Calculated properties

Compound  Case  Method  Remark  Ionisation energy (from the bulk band edge, mean of both faces) [eV]
free-standing (110) slab of tetragonal (P42/nmc) HfO2 with 6 cation layers  indexed with a = 3.6 Å, b = 3.6 Å, c = 5.2 Å, 1 × (3 O → 2 N) per face per 26 Å² cell  r2SCAN+rVV10  the same calculation in HSE06 missed its lab check; it may have no barrier to the lower form; only metastable; the k-mesh can miss a band edge  8.50